{"compound": "ordered Hg₀.₂Zn₀.₈S₀.₂Te₀.₈(112̄0)", "space_group": "R3m, No. 160", "system": "film thickness 6.4 Å", "method": "r2SCAN+rVV10", "ionization potential [eV]": 5.5}
{"compound": "CsO₄Br(001)", "space_group": "I4₁/amd, No. 141", "system": "film thickness 18.5 Å", "method": "BLYP", "remark": "doubtful: it includes the strain energy of another functional's geometry", "surface energy [J/m²]": 0.0}
{"compound": "SnGe₅Si₈", "space_group": "R3m, No. 160", "system": "neutral Ge vacancy (site 3 of 5), cell size N_atoms = 42", "method": "r2SCAN", "remark": "doubtful: a label or description may not fit the structure that was computed", "mean outward shift of the defect site's first shell of neighbours [Å]": -0.612}
{"compound": "Au₃In₅Sb(010)", "space_group": "Imm2, No. 44", "system": "film thickness 7.0 Å", "method": "PBEsol", "work function [eV]": 4.2}
{"compound": "Ta6AlGe", "space_group": "Pm-3", "system": "Si substituting for Al, 1 in 4", "method": "r2SCAN", "lattice constant a [Å]": 5.153, "mean distance from the doped site to its 12 nearest neighbours [Å]": 2.836, "change in volume per atom [%]": -0.557}
{"compound": "MnCu₂Zn₆(010)", "space_group": "C2/m, No. 12", "system": "film thickness 3.8 Å", "method": "HSE06", "remark": "not the ground state", "calculated band gap [eV]": 0.0}
{"compound": "AgSb2F12", "space_group": "P-1", "system": "sheet, 1 layer", "method": "HSE06+D3(BJ)", "work function [eV]": 10.3}
{"compound": "WCo₂Al(110)", "space_group": "P4/mmm, No. 123", "system": "film thickness 9.6 Å", "method": "SOGGA", "work function [eV]": 4.7}
{"compound": "Nb₄Ru(100)", "space_group": "C2/m, No. 12", "system": "film thickness 12.9 Å", "method": "HSE06", "calculated band gap [eV]": 0.0}
{"compound": "Ga5PAs2Sb2", "space_group": "I-4m2", "system": "neutral Sb vacancy, 30-atom cell", "method": "PBEsol", "calculated gap between filled and empty levels [eV]": 0.000}
{"compound": "CoPtNi₂(100)", "space_group": "I4̄m2, No. 119", "system": "film thickness 5.4 Å", "method": "HISS", "calculated band gap [eV]": 0.0}
{"compound": "NbPdCu₄", "space_group": "F4̄3m, No. 216", "method": "HSE06", "density of states within about 0.4 eV of the Fermi level [states/eV per atom]": 0.401}